DFT results

According to PET-OMAD-S (machine-learned potential), ZnMg2S2Se (C2) has a wavenumber of the lowest-lying optical phonon at the Brillouin zone centre (negative if imaginary) of 70.93 cm⁻¹.
According to MACE-MPA-0 (machine-learned potential), NaNbO<sub>6</sub>SrTi (F-43m) has a wavenumber of the lowest-lying optical phonon at the Brillouin zone centre (negative if imaginary) of -149.9 cm⁻¹.
At the SevenNet-l3i5 (machine-learned potential) level, GaInNSb (P3m1) shows a wavenumber of the lowest-lying optical phonon at the Brillouin zone centre (negative if imaginary) of 50.24 cm⁻¹.
According to SevenNet-0 (machine-learned potential), RbUF6 (R-3) has a wavenumber of the lowest-lying optical phonon at the Brillouin zone centre (negative if imaginary) of 52.99 cm⁻¹.
According to PET-MAD-S 1.6 (machine-learned potential), HgPb2Sn3Te5Se (Cm) has a wavenumber of the lowest-lying optical phonon at the Brillouin zone centre (negative if imaginary) of 21.02 cm⁻¹.
According to PET-MAD-S 1.6 (machine-learned potential), Al<sub>3</sub>As<sub>4</sub>BiIn<sub>2</sub> (I-4m2) has a wavenumber of the lowest-lying optical phonon at the Brillouin zone centre (negative if imaginary) of 44.42 cm⁻¹.
At the PET-OMAD-S (machine-learned potential) level, NaCl-type BiLu (-1.5% uniaxial strain along [001]) shows a wavenumber of the lowest-lying optical phonon at the Brillouin zone centre (negative if imaginary) of 94.24 cm⁻¹.
At the HSE06 level, Al<sub>2</sub>Ir<sub>2</sub>MnNiZr<sub>2</sub> (P-4m2) shows a wavenumber of the lowest-lying optical phonon at the Brillouin zone centre (negative if imaginary) of 106.7 cm⁻¹.
At the BEEF-vdW level, Br<sub>2</sub>HK (R-3m) shows a wavenumber of the lowest-lying optical phonon at the Brillouin zone centre (negative if imaginary) of 52.98 cm⁻¹.
At the PBEsol level, S<sub>3</sub>SnZn (R-3) shows a wavenumber of the lowest-lying optical phonon at the Brillouin zone centre (negative if imaginary) of 65.01 cm⁻¹, a ⟨ε<sub>∞</sub>⟩ of 7.964 and a n<sub>avg</sub> (long-wavelength limit, mean over directions) of 2.822.
At the SevenNet-l3i5 (machine-learned potential) level, Cu<sub>2</sub>PbSe<sub>3</sub>TeZn (Cm) shows a wavenumber of the lowest-lying optical phonon at the Brillouin zone centre (negative if imaginary) of 35.77 cm⁻¹.
According to MACE-MPA-0 (machine-learned potential), Ti4TaAl5 (P4/mmm) has a wavenumber of the lowest-lying optical phonon at the Brillouin zone centre (negative if imaginary) of 63.44 cm⁻¹.
At the PBEsol level, Hf<sub>2</sub>OSn (Cc) (remark: doubtful: it relaxed to a cell whose proportions differ from the given one's by over 8%) shows a wavenumber of the lowest-lying optical phonon at the Brillouin zone centre (negative if imaginary) of 64.62 cm⁻¹.
According to HSE06, L12 TiPd3 (Pm-3m) (+2.4% biaxial strain in the (111) plane) has a wavenumber of the lowest-lying optical phonon at the Brillouin zone centre (negative if imaginary) of 90.35 cm⁻¹.
At the PET-OMAD-S (machine-learned potential) level, Ge<sub>6</sub>S<sub>2</sub>SeTe<sub>3</sub> (Pmmm) shows a wavenumber of the lowest-lying optical phonon at the Brillouin zone centre (negative if imaginary) of -147.2 cm⁻¹.
According to HSE12s, LuN<sub>4</sub>Ti<sub>3</sub> (P6<sub>3</sub>/mmc) has a wavenumber of the lowest-lying optical phonon at the Brillouin zone centre (negative if imaginary) of 70.90 cm⁻¹.
At the CHGNet 0.3.0 (machine-learned potential) level, NaNCO (R3m) shows a wavenumber of the lowest-lying optical phonon at the Brillouin zone centre (negative if imaginary) of 118.2 cm⁻¹.
According to GFN1-xTB (tight binding), Al<sub>6</sub>AsNP<sub>4</sub> (P3m1) has a wavenumber of the lowest-lying optical phonon at the Brillouin zone centre (negative if imaginary) of 40.89 cm⁻¹.
At the HSE06 level, CaPt<sub>2</sub>SiZn (P4/nmm) shows a wavenumber of the lowest-lying optical phonon at the Brillouin zone centre (negative if imaginary) of 57.27 cm⁻¹.
At the MACE-MPA-0 (machine-learned potential) level, Mg<sub>4</sub>Nb<sub>2</sub>O<sub>9</sub> (P3) shows a wavenumber of the lowest-lying optical phonon at the Brillouin zone centre (negative if imaginary) of 60.09 cm⁻¹.
At the PBEsol level, AsCaLi (P-6m2) shows a wavenumber of the lowest-lying optical phonon at the Brillouin zone centre (negative if imaginary) of 103.3 cm⁻¹.
At the MACE-MPA-0 (machine-learned potential) level, CaGe<sub>2</sub>O<sub>6</sub>Pb (Fm-3m) shows a wavenumber of the lowest-lying optical phonon at the Brillouin zone centre (negative if imaginary) of -160.1 cm⁻¹.
At the PBEsol level, AlAs<sub>2</sub>Cu<sub>2</sub>Hf<sub>2</sub>Si (P-4m2) shows a wavenumber of the lowest-lying optical phonon at the Brillouin zone centre (negative if imaginary) of 79.75 cm⁻¹.
At the r2SCAN level, MgNiPdSc (F-43m) shows a wavenumber of the lowest-lying optical phonon at the Brillouin zone centre (negative if imaginary) of 116.3 cm⁻¹.